Simulation summary

formula	case	functional	remark	result
NH adsorbed on amorphous Al2O3 with 7.2 OH per nm²	coverage 0.90 per nm², intact	r2SCAN+rVV10	one small patch, and a learned potential made the glass; the surface is metastable, as it has a lower form; at best metastable, as a reacted form is lower in r2SCAN+rVV10; a bond of the surface opens	shortest N-Al bond length between adsorbate and surface 1.89 angstrom; shortest N-O bond length between adsorbate and surface 1.50 angstrom; largest adsorption-induced change in N-H bond length -0.029 angstrom
NH3 on Al/Ni-terminated NiAl(110)	-	rev-vdW-DF2	-	minimum adsorbate–surface N–Al distance 2.09 angstrom; nitrogen–hydrogen bond length in the adsorbate 1.03 angstrom
atomic N adsorbed on bare RuAl(110)	coverage 1.00 per nm²	r2SCAN+rVV10	-	shortest N-Al bond length between adsorbate and surface 2.02 angstrom; shortest N-Ru bond length between adsorbate and surface 1.84 angstrom